{"formula": "diarsenic trioxide", "sg": "P2₁", "xc": "r2SCAN+rVV10 and r2SCAN", "elastic constant (C11) [GPa]": 59.2, "elastic constant (C12) [GPa]": 15.6, "elastic constant (C13) [GPa]": 17.7, "elastic constant (C22) [GPa]": 52.1, "elastic constant (C23) [GPa]": 4.5, "elastic constant (C33) [GPa]": 22.1}
{"formula": "CsGeB₃O₇", "sg": "Pna2₁", "xc": "r2SCAN meta-GGA", "elastic constant (C11) [GPa]": 63.4, "elastic constant (C12) [GPa]": 20.8, "elastic constant (C13) [GPa]": 22.7, "elastic constant (C22) [GPa]": 35.0, "elastic constant (C23) [GPa]": 17.1, "elastic constant (C33) [GPa]": 115}
{"formula": "Cu2ZnSiSe4", "sg": "I-42m", "xc": "r2SCAN meta-GGA", "elastic constant (C11) [GPa]": 98.9, "elastic constant (C12) [GPa]": 59.0, "elastic constant (C13) [GPa]": 58.9, "elastic constant (C33) [GPa]": 97.7, "elastic constant (C44) [GPa]": 43.0, "elastic constant (C66) [GPa]": 42.3}
{"formula": "ordered Ba₀.₅Sr₀.₅As", "sg": "P6̄2m", "xc": "r2SCAN+rVV10 and r2SCAN", "elastic constant (C11) [GPa]": 68.9, "elastic constant (C12) [GPa]": 33.1, "elastic constant (C13) [GPa]": 25.0, "elastic constant (C33) [GPa]": 63.1, "elastic constant (C44) [GPa]": 22.1}
{"formula": "Ag2GaAlSe4", "sg": "I-4", "xc": "r2SCAN+rVV10 and r2SCAN", "elastic constant (C11) [GPa]": 80.4, "elastic constant (C12) [GPa]": 54.8, "elastic constant (C13) [GPa]": 54.4, "elastic constant (C33) [GPa]": 69.4, "elastic constant (C44) [GPa]": 15.6, "elastic constant (C66) [GPa]": 26.0}
{"formula": "ordered In₀.₅Al₀.₅Sb", "sg": "P4̄m2", "xc": "r2SCAN+rVV10 and r2SCAN", "elastic constant (C11) [GPa]": 93.0, "elastic constant (C12) [GPa]": 23.1, "elastic constant (C13) [GPa]": 39.5, "elastic constant (C33) [GPa]": 75.0, "elastic constant (C44) [GPa]": 34.4, "elastic constant (C66) [GPa]": 18.3}
{"formula": "orthorhombic ZnGeN2", "sg": "Pna21", "xc": "r2SCAN meta-GGA", "elastic constant (C44) [GPa]": 93.8, "elastic constant (C55) [GPa]": 84.4, "elastic constant (C66) [GPa]": 107}
{"formula": "ordered Ba₀.₅Sr₁.₅Ge", "sg": "Pmc2₁", "xc": "r2SCAN meta-GGA", "elastic constant (C11) [GPa]": 53.8, "elastic constant (C12) [GPa]": 21.6, "elastic constant (C13) [GPa]": 15.3, "elastic constant (C22) [GPa]": 51.1, "elastic constant (C23) [GPa]": 20.0, "elastic constant (C33) [GPa]": 44.2}
{"formula": "Y4O4Se3", "sg": "Amm2", "xc": "r2SCAN meta-GGA", "elastic constant (C11) [GPa]": 199, "elastic constant (C12) [GPa]": 52.2, "elastic constant (C13) [GPa]": 48.3, "elastic constant (C22) [GPa]": 205, "elastic constant (C23) [GPa]": 61.0, "elastic constant (C33) [GPa]": 146}
{"formula": "BiMg₂FeO₆", "sg": "R3", "xc": "r2SCAN+U and HSE06", "elastic constant (C11) [GPa]": 285, "elastic constant (C12) [GPa]": 116, "elastic constant (C13) [GPa]": 96.9, "elastic constant (C33) [GPa]": 258, "elastic constant (C44) [GPa]": 84.4, "elastic constant (C14) [GPa]": 5.1}
{"formula": "ordered ZrSe₁.₅S₁.₅", "sg": "Pm", "xc": "r2SCAN+rVV10 and r2SCAN", "elastic constant (C11) [GPa]": 90.6, "elastic constant (C12) [GPa]": 22.4, "elastic constant (C13) [GPa]": 13.5, "elastic constant (C22) [GPa]": 138, "elastic constant (C23) [GPa]": 15.7, "elastic constant (C33) [GPa]": 45.3}
{"formula": "Nd2Be2SiO7", "sg": "P-421m", "xc": "r2SCAN meta-GGA", "elastic constant (C11) [GPa]": 301, "elastic constant (C12) [GPa]": 118, "elastic constant (C13) [GPa]": 100, "elastic constant (C33) [GPa]": 268, "elastic constant (C44) [GPa]": 84.6, "elastic constant (C66) [GPa]": 98.0}